Computed values

[r²SCAN] InGa2AlO6 in C2/c: Bader partial charge averaged over In sites = 1.97 e, Bader partial charge averaged over Ga sites = 1.94 e, Bader partial charge averaged over Al sites = 2.60 e, Bader partial charge averaged over O sites = -1.41 e
[r²SCAN] ZrNb2 in P6_3/mmc: unscreened plasma energy of the conduction electrons = 3.59 eV, minimum unscreened plasma energy over polarizations = 3.39 eV, lowest plasmon energy = 18.81 eV, localized surface plasmon resonance quality factor −ε1/ε2 at 633 nm = 0.08, solar absorptance of an opaque sample = 34 %, luminous transmittance of a 10 nm thick film = 13 %
[r²SCAN] BaZn6Al2 in P4/mmm: color coordinate L* = 85, redness (a*) = -1, b* coordinate in CIELAB colour space = -5, C* = 5
[r2SCAN shifted to the HSE06 gap] SrNi4P6 in C2/c: n(589 nm) at 40° from c = 4.64, n (λ = 589 nm, E at 41° to a) = 4.93, refractive index nb at 589 nm = 5.50